First-principles data

Sn2GeSi5C4 (#6); PET-MAD-S 1.6 (machine-learned potential) (remark: doubtful: the cell and its end members may not have kept one structure); mixing energy relative to Ge3Si5C4 and Sn3Si5C4 in the Pm structure 60.91 meV atom⁻¹